Simulation summary

Compound; Symmetry; Case; Theory; Remark; Result
ordered Na0.5Li0.5BeAs(11-20) surface; P-3m1; 7.6-Å-thick slab; sX-LDA; -; ionization potential (IP) 4.94 eV
AlN; F-43m; Zr substituting for Al, 1 in 27; r²SCAN+rVV10; doubtful; "total spin magnetic moment of the cell 0.333 Bohr magnetons; largest local spin magnetic moment μ_spin 0.027 Bohr magnetons"
Bi2SbGaTe6; -; point defect S_Te (site 5 of 6) in a sheet, on 1 of 12 sublattice sites; HSEsol; -; calculated energy separation between the highest filled and lowest empty states 0.892 eV
Al5RhRu4; -; (110) slab, t_film ≈ 9 Å, surface ∥ parent {310}_cubic, outermost Al → In; rev-vdW-DF2; -; density of electronic states g(E) within roughly 0.2 eV on either side of the Fermi level 0.863 states/eV per atom
TiSn2O4; P4_2/mbc; point defect As_Ti, on 1 of 4 sublattice sites; PBEsol+U; doubtful: the k-mesh, or the interpolation on it, may be too coarse; "total spin magnetic moment of the cell 0.500 Bohr magnetons; largest local spin magnetic moment μ_spin 0.394 Bohr magnetons"
Cd3PbSe2Te2(010) surface; Amm2; 15.1-Å-thick slab; DFT-LDA; -; electron affinity χ 4.07 eV
VNbTi; P4/nmm; -; PET-OMat-S (machine-learned potential); -; "C11 190.8 GPa; C12 105.0 GPa; C13 111.4 GPa; C33 174.7 GPa; C44 -20.33 GPa"
Tl2Na3Br5(100) surface; C2/m; 6.3-Å-thick slab; HSE06 hybrid DFT; -; calculated E_g (direct) 4.275 eV
AlB2N3; P6_3/mcm; isolated sheet, layer count 3; r²SCAN+rVV10; -; energy of cleavage 0.31 J m⁻²
Sc4Tl3InSe8; R-3m; -; DFT (PBEsol); -; formation enthalpy -1.23 eV atom⁻¹
CuNi3(010) surface; C2/m; 4.9-Å-thick slab; HISS; doubtful; work function Φ 4.27 eV
ReBa2LiN4; P2_1/m; point defect Rb_Ba (4-fold site), on 1 of 8 sublattice sites; DFT (PBEsol); -; "total spin magnetic moment of the cell 1 Bohr magnetons; largest local spin magnetic moment μ_spin 0.125 Bohr magnetons"